N on O's site in Ca4LaO(BO3)3 [Cm] (site 4b at 0.32 0.27 0.95) was studied in r²SCAN with HSE06 band edges, where its emission linewidth at room temperature for electron capture by the 0 charge state equals 0.79 eV.
Ga vacancy in GaAl3O6 [R-3] was studied in r²SCAN with HSE06 band edges (remark: further charges may be stable), where its emission linewidth at room temperature for electron capture by the -2 charge state equals 0.83 eV.